Calculated properties

r²SCAN (our DFT code, on a learned potential's structure) run on Σ5(210) grain boundary in molybdenum with sulfur replacing the host atom at the small-volume site finished: specific resistance = 1.286 fΩ m²
LDA (SIESTA, on a learned potential's structure, basis: double-ζ polarised, mesh ang: 36, transmission mesh ang: 200) run on a Σ3(112) grain boundary in Cu finished: specific resistance = 0.1064 fΩ m²
r²SCAN (our DFT code, on a learned potential's structure) run on (10-12) GB in Ru with S substituting for Ru at the site of large Voronoi volume finished: specific resistance = 0.7169 fΩ m²
LDA (SIESTA, on a learned potential's structure, single-ζ) run on second configuration of the Σ3(111) grain boundary in molybdenum finished: specific resistance = 0.8159 fΩ m²
LDA (SIESTA, on a learned potential's structure, single-ζ) run on (11-22) ruthenium grain boundary with the atom at the spacious site removed finished: specific resistance = 0.6115 fΩ m²
LDA (SIESTA, on a learned potential's structure, single-ζ) run on Σ9(221) grain boundary in Cu with S in hole 1 and its roomy atom taken out finished: specific resistance = 0.8856 fΩ m²